Calculated properties

Formula & Space group & System & Theory & Remark & Result \\
\hline
MnMoP2 & P63/mmc & - & HSE12 & - & theoretical energy gap 0.00 eV \\
Pt3S4Se4V & - & Fe-for-Pt substitution (Fe_Pt) (next to 3 S and 3 Se) in a sheet, 1 out of 9 & HISS & - & theoretical largest energy gap near the Fermi level 0.559 eV; theoretical energy separation between the highest filled and lowest empty states 0.559 eV; net spin magnetic moment per cell 3 μ_B; largest atomic spin magnetic moment 1.387 μ_B \\
monoclinic Sr2P2O7 (strontium pyrophosphate) & #12 & (110) slab, 11.4-Å-thick slab & r²SCAN & - & EA 0.78 eV \\
monoclinic C15HfNb17 & #8 & - & WC & - & electronic density of states near the Fermi level (within about 0.4 eV) 0.332 states/eV per atom \\
Pb3Zn2S5 & C2/m & (010) surface, 4.1 Å film & MACE-MPA-0 (machine-learned potential) & - & surface energy σ 0.17 J/m² \\
rhombohedral DyLiSe2 & #166 & (11-20) slab, 4.0-Å-thick slab & EV93 & - & largest atomic spin magnetic moment 4.759 μ_B \\
tetragonal GaMoTi & #107 & - & r²SCAN & - & electronic density of states near the Fermi level (within about 0.4 eV) 0.868 states/eV per atom \\
tetragonal Au4PtY5 & #123 & (101) slab, 10.4-Å-thick slab & r²SCAN & - & work function φ 3.58 eV \\
orthorhombic O6Ti2V & #21 & - & HSE06 & - & electronic density of states near the Fermi level (within about 0.4 eV) 0.000 states/eV per atom; largest atomic spin magnetic moment 0.759 μ_B \\
cubic Rh7Y & #225 & Ru-for-Rh substitution (Ru_Rh) (next to 12 Rh), 1 out of 28 & PBEsol & - & electronic density of states near the Fermi level (within about 0.4 eV) 0.994 states/eV per atom \\
orthorhombic Au2PdTi & #59 & (100) slab, 9.4-Å-thick slab & PET-OMat-S (machine-learned potential) & - & surface energy σ 1.24 J/m² \\
tetragonal MnPt7Si2 & #139 & (100) slab, 7.9-Å-thick slab & r2SCAN+rVV10 & not the ground state & electronic density of states near the Fermi level (within about 0.2 eV) 0.552 states/eV per atom; spin polarisation near the Fermi level -5.79 %; largest atomic spin magnetic moment 4.369 μ_B \\